Calculations on K₂MgFeF₆ (C2/m) with PET-OMat-S+D3(BJ) (machine-learned potential) yield an average volume per atom of 13.8 Å³/atom.
With PBEsol, we obtain for ordered Ge₀.₂₅Si₀.₇₅O₂ (C2) (at 4 GPa) a lowest zone-center optical phonon frequency (negative if imaginary) of 81.74 1/cm.
With r²SCAN, we obtain for ordered Cd₀.₅Zn₀.₅O (R3m) an elastic stiffness constant C33 of 221.1 GPa, an elastic stiffness constant C44 of 15.88 GPa, a VRH Poisson's ratio of 0.408, a polycrystalline longitudinal elastic wave velocity vl of 4.927 km/s, a transverse acoustic velocity vT in polycrystalline form of 1.944 km/s and a θD from elastic constants of 272.8 K.
With r²SCAN, we obtain for BaInBO3F2 (P-62c) an elastic stiffness constant C33 of 92.72 GPa and an elastic stiffness constant C44 of 34.29 GPa.
With PET-OMAD-S (machine-learned potential), we obtain for TiNbAlC (P-3m1) (+1.2% uniaxial strain along [0001]) an average volume per atom of 14.1 Å³/atom.
Calculations on CdGeAs₂ (Amm2) (+1% biaxial strain in the (001) plane) with SevenNet-0 (machine-learned potential) yield an average volume per atom of 26.9 Å³/atom.
Calculations on ordered Hf₀.₅Ti₀.₅GeSi (F222) with PBE yield a lattice constant a of 5.044 Å, a cell length b of 8.627 Å, a c-axis lattice parameter of 8.914 Å, a D_calc of 7.325 g/cm3, a mean nearest-neighbour (NN) spacing of 2.649 Å and a shortest Hf–neighbor distance in the first coordination shell of 2.674 Å.
Calculations on ordered In₀.₄Al₀.₆P₀.₆As₀.₄ (R3m) (+2.4% biaxial strain in the (0001) plane) with PBEsol yield a hole effective mass (harmonic mean over directions) of 0.292 mₑ, a strain energy of 12.33 meV/atom and a mean in-plane stress σ∥ (positive = tensile) of 3.434 GPa.